Calculated properties

## MoTlOI4 [C2], sheet, thickness of 2 layers
DFT-LDA results
remark: not the ground state
work function Φ: 5.41 eV

## Ag2Cu2TeO6(010) [C2/m], t_film = 13.2 Å
DFT (PBEsol) results
remark: not the ground state
work function Φ: 5.17 eV

## MgInSnBi(110) [P4mm], t_film = 14.6 Å
HSE06 hybrid DFT results
work function Φ: 3.95 eV

## AgCu4Al3(11-20) [P3m1], t_film = 5.5 Å
DFT (PBEsol) results
work function Φ: 4.27 eV

## Y3Cu4Zn2(110) [C2/m], t_film = 15.5 Å
HSE06 hybrid DFT results
work function Φ: 3.51 eV

## Pt, (111) film, about 9 Å thick, with palladium in place of the outermost platinum
HSE06 hybrid DFT results
work function Φ: 5.31 eV

## W2Si3Ge(010) [Amm2], t_film = 4.6 Å
r2SCAN meta-GGA results
work function Φ: 4.54 eV

## Zr3GaN(110) [Cmcm], t_film = 9.7 Å
HSE06 hybrid DFT results
work function Φ: 3.24 eV